Computed values

With r2SCAN, we obtain for Sr3Os2O9 (space group #166) a ρ of 7.43 g/cm³, an E_compound − E_competing phases of -1 meV/atom, a crystal binding energy relative to isolated atoms of 5.50 eV/atom and a N(EF) of 0.42 per eV per atom. Calculations on Mg2CoIr5B2 (space group #127) with r2SCAN yield a ρ of 14.16 g/cm³, an E_compound − E_competing phases of -34 meV/atom, a crystal binding energy relative to isolated atoms of 6.05 eV/atom and a N(EF) of 0.35 per eV per atom. With PBEsol, we obtain for K3Tl4Te4 (space group #71) a ρ of 6.07 g/cm³, an E_compound − E_competing phases of 11 meV/atom and a N(EF) of 0.19 per eV per atom. Calculations on Y3Ge3Si2 (space group Fdd2) with r2SCAN yield a ρ of 5.37 g/cm³, an E_compound − E_competing phases of -15 meV/atom, a crystal binding energy relative to isolated atoms of 4.94 eV/atom and a N(EF) of 0.37 per eV per atom. With PBEsol, we obtain for Co21Ge2B6 (space group Fm-3m) a ρ of 8.78 g/cm³, an E_compound − E_competing phases of -9 meV/atom and a N(EF) of 1.27 per eV per atom. With r2SCAN+rVV10, we obtain for Hf2(CN2)N2 (space group #164) a ρ of 8.28 g/cm³, an E_compound − E_competing phases of -34 meV/atom and a crystal binding energy relative to isolated atoms of 7.12 eV/atom. With r2SCAN+rVV10, we obtain for Ca5In2Sb6 (space group #55) a ρ of 4.90 g/cm³, an E_compound − E_competing phases of -23 meV/atom and a crystal binding energy relative to isolated atoms of 3.47 eV/atom. As measured, it has a density of 4.9 g/cm³ (orthorhombic, calculated density). Calculations on AgCu2SbS4 (space group #121) with r2SCAN yield a ρ of 4.84 g/cm³, an E_compound − E_competing phases of 19 meV/atom and a crystal binding energy relative to isolated atoms of 3.38 eV/atom. Calculations on MnSn4 (space group I4/mmm) with r2SCAN+rVV10 yield a ρ of 7.03 g/cm³, an E_compound − E_competing phases of 42 meV/atom, a crystal binding energy relative to isolated atoms of 3.45 eV/atom and a N(EF) of 0.38 per eV per atom. With r2SCAN, we obtain for Sc3CrO6 (space group R-3) a ρ of 4.14 g/cm³, an E_compound − E_competing phases of -6 meV/atom and a crystal binding energy relative to isolated atoms of 6.77 eV/atom. With r2SCAN, we obtain for YRe2 (space group P63/mmc) a ρ of 13.75 g/cm³, an E_compound − E_competing phases of -174 meV/atom, a crystal binding energy relative to isolated atoms of 6.63 eV/atom and a N(EF) of 0.71 per eV per atom. With r2SCAN, we obtain for AcAlO3 (space group #221) a ρ of 8.70 g/cm³, an E_compound − E_competing phases of -112 meV/atom and a crystal binding energy relative to isolated atoms of 6.72 eV/atom. With r2SCAN-L, we obtain for Ti4Rh3 (space group #139) a ρ of 7.84 g/cm³. With r2SCAN+U, we obtain for LiNiC3O6 (space group #162) a ρ of 1.70 g/cm³ and an E_compound − E_competing phases of 116 meV/atom. With r2SCAN, we obtain for TaNb3V4O20 (space group #6) a ρ of 3.54 g/cm³, an E_compound − E_competing phases of 0 meV/atom and a crystal binding energy relative to isolated atoms of 6.42 eV/atom. Calculations on Nd5Bi4Te (space group #87) with r2SCAN+rVV10 yield a ρ of 8.33 g/cm³, an E_compound − E_competing phases of 0 meV/atom and a N(EF) of 0.24 per eV per atom. With r2SCAN, we obtain for ZrAu3 (space group #59) a ρ of 15.51 g/cm³, an E_compound − E_competing phases of -19 meV/atom, a crystal binding energy relative to isolated atoms of 4.54 eV/atom and a N(EF) of 0.49 per eV per atom. With r2SCAN, we obtain for Li4Th3Si4 (space group #71) a ρ of 6.42 g/cm³, an E_compound − E_competing phases of -15 meV/atom, a crystal binding energy relative to isolated atoms of 4.44 eV/atom and a N(EF) of 0.36 per eV per atom. With rev-vdW-DF2, we obtain for LuNbN2 (space group P63/mmc) a ρ of 10.56 g/cm³ and an E_compound − E_competing phases of -53 meV/atom. With r2SCAN, we obtain for Pb4SnTeS4 (space group #160) a ρ of 7.21 g/cm³, an E_compound − E_competing phases of 30 meV/atom and a crystal binding energy relative to isolated atoms of 3.43 eV/atom. Calculations on Pb3Zn2O8 (space group #12) with r2SCAN yield a ρ of 8.34 g/cm³, an E_compound − E_competing phases of 62 meV/atom and a crystal binding energy relative to isolated atoms of 3.73 eV/atom. With r2SCAN, we obtain for Ce3VO6 (space group #148) a ρ of 6.27 g/cm³, an E_compound − E_competing phases of 56 meV/atom and a crystal binding energy relative to isolated atoms of 6.77 eV/atom. With optB86b-vdW, we obtain for CdI2-type germanium diiodide a ρ of 5.09 g/cm³ and an E_compound − E_competing phases of -132 meV/atom. With r2SCAN, we obtain for Cu23Sn6 (space group #225) a ρ of 8.82 g/cm³, an E_compound − E_competing phases of 63 meV/atom, a crystal binding energy relative to isolated atoms of 3.70 eV/atom and a N(EF) of 0.33 per eV per atom. With r2SCAN, we obtain for RhPb2 (space group #140) a ρ of 12.92 g/cm³, an E_compound − E_competing phases of 13 meV/atom, a crystal binding energy relative to isolated atoms of 3.80 eV/atom and a N(EF) of 0.49 per eV per atom. Calculations on VO (space group Pmmn) with r2SCAN+U yield a ρ of 5.55 g/cm³ and an E_compound − E_competing phases of -2 meV/atom. In the lab, VO (Fm-3m) shows a density of 5.76 g/cm³ (288 to 298 K). With r2SCAN+rVV10, we obtain for Ti3GeO8 (space group Immm) a ρ of 4.73 g/cm³, an E_compound − E_competing phases of 28 meV/atom and a crystal binding energy relative to isolated atoms of 6.45 eV/atom. Calculations on chalcopyrite AuInS2 with r2SCAN yield a ρ of 6.46 g/cm³, an E_compound − E_competing phases of 145 meV/atom, a crystal binding energy relative to isolated atoms of 3.32 eV/atom and a N(EF) of 0.01 per eV per atom. Calculations on Ca3Ir4Si4 (space group I-43m) with r2SCAN yield a ρ of 8.14 g/cm³, an E_compound − E_competing phases of -11 meV/atom, a crystal binding energy relative to isolated atoms of 5.82 eV/atom and a N(EF) of 0.46 per eV per atom. Calculations on Ti2TlC (space group P63/mmc) with r2SCAN yield a ρ of 8.49 g/cm³, an E_compound − E_competing phases of -42 meV/atom, a crystal binding energy relative to isolated atoms of 5.45 eV/atom and a N(EF) of 0.28 per eV per atom. As measured, it has a density of 8.63 g/cm³ (theoretical density from lattice parameters). With r2SCAN, we obtain for La2Pd4Si3P (space group #99) a ρ of 7.50 g/cm³, an E_compound − E_competing phases of 39 meV/atom, a crystal binding energy relative to isolated atoms of 5.17 eV/atom and a N(EF) of 0.43 per eV per atom. With r2SCAN, we obtain for Ti6Al2C (space group P-3m1) a ρ of 4.23 g/cm³, an E_compound − E_competing phases of 26 meV/atom, a crystal binding energy relative to isolated atoms of 5.23 eV/atom and a N(EF) of 0.76 per eV per atom.